Computed values

r2SCAN+rVV10 gives the reaction Si-H* + Hf(MeCp)2Me(OMe) → Si-Hf(MeCp)2(OMe)* + CH4 (Hf(MeCp)2Me(OMe) = methoxo(methyl)bis(methylcyclopentadienyl)hafnium) on Si(100)-(2×1), with one NH2 and one H on each dimer, and every NH2 on the same side of the row (1.18 nm² cell) a Hf–Si bond length of the newly formed bond in the product of 2.93 Å.